Simulation summary

Compound	System	Functional	Remark	Initial-state In 1s binding-energy shift (relative to its element's mean in the defect-free film) [eV]	Initial-state In 1s binding-energy shift (relative to the same atom without the defect) [eV]
InGaZnO4 in a low-density amorphous state at 5.53 g/cm³	In atom (bonded to 5 O; 3.62 Å from the defect) at an O vacancy holding two H (charge 0; as two H on metals; the missing O was bonded to 2 In and 2 Zn; nearest metals In at 2.0 Å, Zn at 2.2 Å, In at 2.3 Å, Zn at 2.5 Å and Zn at 3.5 Å)	r2SCAN meta-GGA	not checked against measurements; a learned potential made the glass; with the core hole its sign may differ	0.50	0.08